Within revPBE, rutile O2Ru is found to have a density of states N(E) averaged over approximately E_F ± 0.2 eV of 0.606 states/eV per atom.
AlGaN2 (P3m1, #156) (P3m1-ordered, unlike-pair fraction 33%) was studied in LDA (remark: doubtful: it includes the strain energy of another functional's geometry), where its formation energy from the elements equals -1.19 eV per atom.